DFT results

TlCl<sub>2</sub>Br in No. 8 / HISS+SOC / electron effective mass: 0.55 m_e
GdRu2B2 in Fddd, (010) surface, 4.4 Å film / HSEsol / calculated band gap: 0.00 eV
Cr<sub>4</sub>N(010) surface in No. 43, thickness t = 9.2 Å / HSE (remark: doubtful: it includes the strain energy of another functional's geometry) / surface energy: 2.67 J/m2
Ti<sub>2</sub>WCo<sub>9</sub> in No. 160, neutral titanium-on-cobalt antisite (site 2 of 3), simulation box of 36 atoms / GGA-PBEsol / density of states within about 0.4 eV of the Fermi level: 1.125 states/eV per atom
TiCr2Mn in F-43m / HISS / density of states within about 0.4 eV of the Fermi level: 0.671 states/eV per atom
Sc5Si2Bi in Fmmm, neutral Bi vacancy, 32-atom cell / r²SCAN / mean outward shift of the defect site's first shell of neighbours: -0.024 Å / largest shift of a host atom: 0.043 Å
Mg3Ga2GeO8 in Cm, neutral O vacancy (site 4 of 8), 28-atom cell, from the pure elements / GGA-PBEsol / formation energy: 5.60 eV
Ba<sub>2</sub>Pt<sub>6</sub>SnGe in No. 12 / mBEEF / density of states within about 0.4 eV of the Fermi level: 0.319 states/eV per atom
TaW2MoSe8 in P-6m2, neutral Se vacancy (site 1 of 4), 36-atom cell / r2SCAN-L / density of states within about 0.4 eV of the Fermi level: 0.275 states/eV per atom
scheelite yttrium niobate(001) surface, thickness t = 5.4 Å / LDA / electron affinity: 3.27 eV
Sc<sub>3</sub>HfSn<sub>2</sub>C<sub>2</sub> in No. 156, neutral scandium-on-hafnium antisite, simulation box of 32 atoms / r2SCAN+SOC / density of states within about 0.4 eV of the Fermi level: 0.332 states/eV per atom
MoIr<sub>8</sub> in No. 139 / r²SCAN / calculated band gap: 0.00 eV
Nb<sub>2</sub>Mo<sub>2</sub>O<sub>11</sub> in No. 166, vanadium incorporated on the molybdenum sublattice, sublattice concentration 1/4 / r2SCAN+D3(BJ) / net spin moment of the cell: 1 μB / largest spin moment on one atom: 0.166 μB
Pd<sub>5</sub>Sn(100) surface in No. 12, thickness t = 16.5 Å / r2SCAN+SOC / density of states within about 0.2 eV of the Fermi level: 0.679 states/eV per atom
Ba<sub>2</sub>Ga<sub>3</sub>Si(11-20) surface in No. 187, thickness t = 8.6 Å / r2SCAN+SOC / density of states within about 0.2 eV of the Fermi level: 0.529 states/eV per atom
magnesium gallate (MgGa<sub>2</sub>O<sub>4</sub>) in No. 160 / HSE / calculated band gap: 4.37 eV
RhCu<sub>4</sub>Zn<sub>5</sub> in No. 123 / BEEF-vdW / density of states within about 0.2 eV of the Fermi level: 0.272 states/eV per atom
titanium aluminide (TiAl) in No. 51, zirconium incorporated on the titanium sublattice (next to 6 Al and 6 Ti), sublattice concentration 1/16 / HSE / substitution energy: 0.36 eV
CoNi<sub>3</sub>Al<sub>2</sub> in No. 99, silicon incorporated on the aluminum sublattice (next to 4 Co and 4 Ni), sublattice concentration 1/8 / MACE-MPA-0 (machine-learned potential) / substitution energy: -0.37 eV
CsCo<sub>2</sub>S<sub>2</sub>(100) surface in No. 139, thickness t = 3.7 Å / vdW-DF-cx+SOC / magnetic moment: 0.17 μB/atom
Au4InSnSb2 in I4/mmm, Pd substituting for Au (next to 2 In, 2 Sb and 2 Sn), 1 in 16 / HISS (remark: doubtful) / density of states within about 0.4 eV of the Fermi level: 0.399 states/eV per atom
Ru3GaAl2 in Cmmm, (010) surface, 19.0 Å film / HSE / work function: 4.90 eV
Pd<sub>8</sub>Zn<sub>2</sub>Sb(110) surface in No. 12, thickness t = 3.9 Å / r2SCAN+SOC (remark: doubtful) / density of states within about 0.2 eV of the Fermi level: 0.483 states/eV per atom
chalcopyrite magnesium germanium arsenide / mBEEF (remark: doubtful: it includes the strain energy of another functional's geometry) / formation energy: -0.37 eV/atom